Compound  Space group  Method  Volume [Å³ per atom]
Ba4RhAs  P-1  PET-OMat-S (machine-learned potential)  49.3
LaPd2Ga  R-3m  SevenNet-l3i5 (machine-learned potential)  21.1